DFT results

| compound | case | method | remark | result |
|---|---|---|---|---|
| V_O–H complex near the o-Hf₀.₅Zr₀.₅O₂(100)/a-SiO₂ interface | 5.9 Å into the orthorhombic Hf0.5Zr0.5O2 from interface 1 | HISS | one site in one model; not checked against measurements | passivation energy referenced to molecular H₂, negative when exothermic, with EF at mid-gap of orthorhombic Hf₀.₅Zr₀.₅O₂ -0.49 eV |
| oxygen vacancy with 2 incorporated hydrogen atoms near the interface of monoclinic HfO₂(001) on amorphous SiO₂ | 0.2 Å into the monoclinic HfO2 from interface 1 | HISS | one site in one model; the defect moves or rebonds away from this site; the passivant doesn't stay bonded at the defect; not checked against measurements | passivation reaction energy (negative if exothermic) exchanging atoms with H2 molecules (Fermi level at mid-gap of monoclinic HfO2) -0.18 eV |
| a Ga dangling bond (backed by three N) with added H near the interface of Si3N4 on GaN(1-100) | 0.6 Å into the GaN from interface 1 | HISS | one site in one model; a lower structure may be missing; not checked against measurements | energy change upon passivation, with atoms supplied by or released as H₂ molecules and the Fermi energy at the center of the GaN bandgap (negative when exothermic) 0.56 eV |
| P substituting for C, plus added H, near the SiO₂/4H-SiC(11-20) interface | 2.1 Å into the 4H-SiC from interface 1 | hybrid DFT (HSE06) | one site in one model; not checked against measurements | ΔE_rxn of passivation by atom exchange with molecular H₂ (< 0 if exothermic, mid-gap Fermi level in 4H-SiC) -0.26 eV |